Calculated properties

PBEsol on HSE06 geometries run on wurtzite GaN, F_i-P_N, charge 0, spin 1/2, about Cs symmetry, nucleus: Ga with 4 N at 1.96 to 2.01 Å and 1 F at 2.08 Å, 3.75 Å from the atom with the most spin, mean of 2 alike (remark: this charge is never the stable one; the isotropic part lacks core polarization) finished: isotropic hyperfine parameter a(⁶⁹Ga) = -8.53 MHz, ⁶⁹Ga anisotropic hyperfine parameter b (A∥ = a + 2b) = 0.48 MHz